DFT-LDA predicts that RaCrS$_{2}$ in P4/nmm, no. 129 (treated as non-magnetic) has a density of electronic states g(E) within roughly 0.4 eV on either side of the Fermi level of 1.550 states/eV per atom. r2SCAN meta-GGA predicts that Ba2Mg6GaSi2 in Cm has a density of electronic states g(E) within roughly 0.4 eV on either side of the Fermi level of 0.408 states/eV per atom. r2SCAN meta-GGA gives Ta$_{3}$O$_{8}$ in Pmma, no. 51 (+1.5% [010] uniaxial strain, lateral dimensions fixed) a density of electronic states g(E) within roughly 0.4 eV on either side of the Fermi level of 0.427 states/eV per atom, a ΔE vs. the undeformed cell of 5.830 meV per atom and a longitudinal stress in uniaxial tension (+) or compression (−) of 9.039 GPa. r²SCAN+SOC predicts that LuPdAl in Pnma, no. 62 has a density of electronic states g(E) within roughly 0.4 eV on either side of the Fermi level of 0.429 states/eV per atom. GFN1-xTB (tight binding) predicts that Pt$_{3}$ZrTeSe$_{7}$ in P3m1, no. 156 (pressure: 1 GPa) (remark: doubtful: it relaxed to a cell whose proportions differ from the given one's by over 8%) has a density of electronic states g(E) within roughly 0.4 eV on either side of the Fermi level of 0.692 states/eV per atom. r2SCAN meta-GGA gives Ti2Ru2CoCuAl2 in P-4m2 (P-4m2 order with 33% unlike pairs) a density of electronic states g(E) within roughly 0.4 eV on either side of the Fermi level of 0.363 states/eV per atom. DFT-LDA predicts that Co$_{3}$Ni$_{5}$Sn$_{4}$ in P3m1, no. 156 has a density of electronic states g(E) within roughly 0.4 eV on either side of the Fermi level of 1.000 states/eV per atom, a spin polarisation near the Fermi level of -18.78 % and a largest local magnetic moment (spin contribution) of 0.580 μ_B. SCAN predicts that AlB$_{7}$P$_{6}$As$_{2}$ in P3m1, no. 156 has a density of electronic states g(E) within roughly 0.4 eV on either side of the Fermi level of 0.143 states/eV per atom. HSE06 hybrid DFT predicts that Ba$_{8}$Cu$_{3}$Au$_{3}$Zn$_{2}$ in P1, no. 1 has a density of electronic states g(E) within roughly 0.4 eV on either side of the Fermi level of 0.631 states/eV per atom. WC gives Cr5B3 in I4/mcm a density of electronic states g(E) within roughly 0.4 eV on either side of the Fermi level of 0.810 states/eV per atom. r2SCAN meta-GGA predicts that Sc$_{8}$VCu$_{2}$ in C2/m, no. 12 has a density of electronic states g(E) within roughly 0.4 eV on either side of the Fermi level of 0.754 states/eV per atom, a spin polarisation near the Fermi level of -14.68 % and a largest local magnetic moment (spin contribution) of 2.449 μ_B. HSE06+D3(BJ) predicts that NbPt$_{4}$Se$_{8}$Te$_{2}$ in P3m1, no. 156 has a density of electronic states g(E) within roughly 0.4 eV on either side of the Fermi level of 0.256 states/eV per atom. DFT-LDA gives ordered PtS$_{0.2}$Se$_{1.6}$Te$_{0.2}$ in P3m1, no. 156 (under biaxial strain of -1% in the (0001) plane) (remark: doubtful) a density of electronic states g(E) within roughly 0.4 eV on either side of the Fermi level of 0.296 states/eV per atom. DFT-LDA gives Sn$_{3}$Ti$_{2}$Se$_{7}$Te$_{3}$ in P3m1, no. 156 a density of electronic states g(E) within roughly 0.4 eV on either side of the Fermi level of 0.410 states/eV per atom. DFT-LDA gives ordered Hf$_{0.5}$Ti$_{0.5}$NbO$_{4}$ in P2/m, no. 10 a density of electronic states g(E) within roughly 0.4 eV on either side of the Fermi level of 0.523 states/eV per atom, a spin polarisation near the Fermi level of 19.69 % and a largest local magnetic moment (spin contribution) of 0.463 μ_B. vdW-DF predicts that Ni$_{4}$P$_{2}$O$_{9}$ in Pnma, no. 62 has a density of electronic states g(E) within roughly 0.4 eV on either side of the Fermi level of 0.286 states/eV per atom, a spin polarisation near the Fermi level of -24.60 % and a largest local magnetic moment (spin contribution) of 1.632 μ_B. GFN1-xTB (tight binding) predicts that W$_{2}$MoReSe$_{8}$ in Imm2, no. 44 (under biaxial strain of +1% in the (010) plane) (remark: doubtful: it relaxed to a cell whose proportions differ from the given one's by over 8%) has a density of electronic states g(E) within roughly 0.4 eV on either side of the Fermi level of 0.245 states/eV per atom, a ΔE vs. the undeformed cell of 1.464 meV per atom and an average of the two in-plane principal stresses (tension taken as positive) of 1.433 GPa. vdW-DF2 gives ordered PdTe$_{0.5}$Se$_{1.5}$ in Pc, no. 7 (under biaxial strain of -1.5% in the (010) plane) a density of electronic states g(E) within roughly 0.4 eV on either side of the Fermi level of 0.575 states/eV per atom. DFT (PBEsol) predicts that Ba$_{6}$Re$_{2}$N$_{6}$O in R$\bar{3}$, no. 148 (under biaxial strain of +0.8% in the (0001) plane) (remark: doubtful) has a density of electronic states g(E) within roughly 0.4 eV on either side of the Fermi level of 0.499 states/eV per atom. r2SCAN meta-GGA gives V$_{3}$NbHf$_{2}$N$_{6}$ in P3m1, no. 156 a density of electronic states g(E) within roughly 0.4 eV on either side of the Fermi level of 0.561 states/eV per atom. OFR2 gives W2MoSiC4 in P3m1 (P3m1 order with 10% unlike pairs) a density of electronic states g(E) within roughly 0.4 eV on either side of the Fermi level of 0.520 states/eV per atom. BEEF-vdW gives Mn$_{3}$Se$_{4}$ in Fd$\bar{3}$m, no. 227 a density of electronic states g(E) within roughly 0.4 eV on either side of the Fermi level of 0.487 states/eV per atom, a spin polarisation near the Fermi level of 73.18 % and a largest local magnetic moment (spin contribution) of 4.024 μ_B. OFR2 gives NbMoSi in Pnma (at 5 GPa) a density of electronic states g(E) within roughly 0.4 eV on either side of the Fermi level of 0.662 states/eV per atom. r²SCAN+D3(BJ) predicts that C$_{12}$H$_{8}$N$_{2}$Te$_{4}$ in P$\bar{1}$, no. 2 (under biaxial strain of +1% in the (001) plane) has a density of electronic states g(E) within roughly 0.4 eV on either side of the Fermi level of 0.085 states/eV per atom, a ΔE vs. the undeformed cell of 0.060 meV per atom and an average of the two in-plane principal stresses (tension taken as positive) of 0.220 GPa.